Simulation summary

Sc3Ga2N5 in C2/m by PBE -> average distance from the Ga site to its 6 nearest neighbors 2.197 Å
ZnCdGe2O6 in R3, at 10 GPa by PET-MAD-S 1.6 (machine-learned potential) -> average volume per atom 10.0 Å^3/atom